DFT results

With r²SCAN+U, we obtain for Ba3MgW2O9 [C2] a net spin moment of 0.00 μB per atom.

With r²SCAN, we obtain for VNi₄P₂ [P4₂/mnm, No. 136] a net spin moment of 0.00 μB per atom.